Task: estimate the DFT (PBEsol) result for MnFeCoGa (Pmm2) (2 + 2 superlattice) (remark: doubtful).
Answer: density of states N(E) averaged over approximately E_F ± 0.4 eV 0.829 states/eV per atom, spin polarisation in the vicinity of the Fermi level 26.60 % and maximum local spin moment 2.446 Bohr magnetons

Q: What does r²SCAN0 give for trigonal Mg2PbSnSe2Te2 (P3m1) (1 + 1 superlattice)?
A: The computed electronic band gap is 2.2 eV.

Task: estimate the PBEsol+D3(BJ) result for B4SbAsP2 (Pm) (1 + 1 superlattice) (remark: doubtful: the gap is so narrow that the bands may be inverted).
Answer: electron effective mass 0.29 m_e

Q: What does DFT (PBEsol) give for a two-dimensional crystal of HfSSe (two layers, turned 180°, Se over Hf) (remark: doubtful)?
A: The electron affinity χ is 5.2 eV.

Task: estimate the DD-RSH-CAM result for alpha-cristobalite GeO2 (P41212).
Answer: computed electronic band gap 8.3 eV
Measurements on GeO2 (rutile, P42/mnm) find a band gap of 4.68 eV.

Q: What does DFT (PBEsol) give for Nb2RuPt3 (R-3m)?
A: The formation energy from the elements is -0.2 eV atom⁻¹.

Q: What does DFT (r2SCAN) give for CaMgSn2O6 (Amm2) (1 + 1 superlattice)?
A: The cell volume per atom is 12 Å^3/atom.

Q: What does DFT (r2SCAN) give for orthorhombic intermetallic V4W2MnFe (Pmm2) (remark: doubtful: the cells may be in different spin or electronic states, so their differences needn't come from the stated change)?
A: The cell volume per atom is 14 Å^3/atom.

Task: estimate the rMS-RPBEl result for RuSi2 (P4/mmm).
Answer: optical reflectance for 589 nm light 36.86 %, index of refraction at 589 nm 3.626, extinction coefficient at 589 nm 1.253, index of refraction at 193 nm 2.661 and extinction coefficient at 193 nm 2.868

Q: What does DFT (PBEsol) give for orthorhombic magnesium cadmium zinc selenide (MgCdZn2Se4) (Pmm2)?
A: The cell volume per atom is 25 Å^3/atom.

Q: What does PET-MAD-S 1.6 (machine-learned potential) give for Ti2Cu3Ag3 (Pmm2) (1 + 1 superlattice)?
A: The arithmetic mean of the Voigt and Reuss shear moduli is 45.11 GPa, the Hill-averaged Young's modulus is 120.1 GPa, the maximum zone-centre phonon frequency ω_max of the modelled cell is 264.9 1/cm, the Hill-averaged Poisson ratio is 0.331, the polycrystalline longitudinal elastic wave velocity v_l is 4.584 km/s and the aggregate shear-wave velocity V_S is 2.305 km/s.

Q: What does hybrid DFT (HSE06) give for monoclinic Ga2TeSSe (Cc)?
A: The average bond length from Ga to its 4 closest atoms is 2.463 Å.